substrate-free (100) slab of 6 cation planes cut from body-centered tetragonal ZnO (space group P42/mnm), Miller indices referred to a 5.5 × 5.5 × 3.3 Å cell, 2×1 surface cell, 2 H2O adsorbed per 36 Å² cell on each surface by LDA on r2SCAN+rVV10 geometries (remark: the same calculation in r2SCAN+rVV10 missed its lab check) -> γ_surf (mean of both faces, relative to the crystal and free H2O at 0 K) -0.3 J/m2, total-energy change on adsorption per H2O added to the pristine slab (negative if stabilizing) -1.232 eV
TaN(001)/monoclinic HfO2(001)/TaN(001), O atom (bonded to 2 Hf at 1.90 to 1.95 Å with an angle of 140°; 2.5 Å from the defect's centre; 2.7 Å into the monoclinic HfO2(001) from the electrode's outer plane) at an O vacancy (1.9 Å into the monoclinic HfO2(001) from the electrode's outer plane) in a stack by LAK ΔSCF on r2SCAN geometries (remark: atoms' shifts narrowly missed their lab check; one small model of the interface; the stack has a lower, rebuilt form; atoms move off their sites) -> O 1s core-level shift relative to the same atom in the defect-free structure -0.38 eV
o-HfO2 (Pca21), O–O complex (O_i–O_i), charge -1, spin 1/2, about C1 symmetry, nucleus: Hf with 9 O at 2.03 to 2.85 Å, 2.08 Å from the atom with the most spin by hybrid DFT (HSE06) (remark: this charge is never the stable one; the electron may be partly the host's own) -> ∫(ρ↑ − ρ↓) dV over the atom's Voronoi cell -0.014 electrons, site-projected net spin of s character (PAW sphere) -0.001 electrons, N_p↑ − N_p↓ in the atom's PAW sphere -0.001 electrons, d-projected spin magnetization within the atom's PAW sphere -0.014 electrons
interstitial O near the interface of monoclinic HfO2(001) on amorphous SiO2, 5.5 Å into the amorphous SiO2 from interface 1, bonded to 1 O at charge +2, bonded to 2 Si at charge -2 by hybrid DFT (HSE06) (remark: one site in one model; a metastable level; includes a wider rearrangement of the stack; not converged with the cell's size; its depth differs with its charge; this method missed its lab check; includes rebonding) -> optical level for charge -1 to -2, above the valence-band maximum of monoclinic HfO2 4.78 eV, structural relaxation energy after vertical charging, q = -1 to q = -2 4.16 eV, total mass-weighted displacement, -1/-2 17.2 amu^½ Å
SiH3SiH2 adsorbed on Co/Si-terminated CoSi(100) precovered with 3.4 CO per nm², 1.17 nm² cell by RPBE//rev-vdW-DF2 (remark: the same calculation in rev-vdW-DF2 missed its lab check on clean surfaces) -> ΔE_f [SiH4(g)/H2(g) reference] -1.50 eV, E_ads − E_ads(clean surface), positive if weaker 0.01 eV
gaseous Mn(SiH3)(CO)5, name: pentacarbonyl(silyl)manganese by binary-encounter-Bethe (BEB) theory on Hartree-Fock orbitals with an ωB97M-V threshold (remark: not checked against measurements; its ionization threshold is unsure) -> electron-impact TICS at 70 eV 19.0 Å², electron-impact TICS at 100 eV 19.5 Å², electron-impact TICS at 200 eV 16.8 Å², electron-impact TICS at 500 eV 10.6 Å², electron-impact TICS at 1000 eV 6.60 Å²
tetragonal ZrSiO4 (I41/amd), H–La complex (H_i–La_Zr), most stable geometry for each charge state by hybrid DFT (HSE06) (remark: the pair may not be bound; not checked against measurements) -> ΔE^f (q = -2, E_F = E_v, hydrostatic, ΔV/V_0 = -1.5%) 435 meV, ΔE^f (q = -2, E_F = E_v, hydrostatic, ΔV/V_0 = +1.5%) -432 meV, change in defect formation energy at -2% biaxial strain in the (001) plane for charge state -2, with the Fermi level at the VBM 705 meV, change in defect formation energy at +2% biaxial strain in the (001) plane for charge state -2, with the Fermi level at the VBM -668 meV, formation energy at -1% strain under [100] uniaxial stress relative to the unstrained crystal, charge state -2, energetically most favourable orientation, Fermi level at the valence band maximum 148 meV, formation energy at +1% strain under [100] uniaxial stress relative to the unstrained crystal, charge state -2, energetically most favourable orientation, Fermi level at the valence band maximum -176 meV
individual Al adatom on Pt(111) at +3% (tensile) in-plane biaxial strain by transition-state theory on RPBE with PBEsol's prefactor (remark: not checked against measurements; the prefactor is assumed, and may be tenfold off) -> adatom-surface atom exchange rate per path at 25 °C 8.2e+06 s⁻¹, adatom-surface atom exchange rate per path at 100 °C 1.2e+08 s⁻¹, adatom-surface atom exchange rate per path at 250 °C 2.6e+09 s⁻¹, adatom-surface atom exchange rate per path at 400 °C 1.4e+10 s⁻¹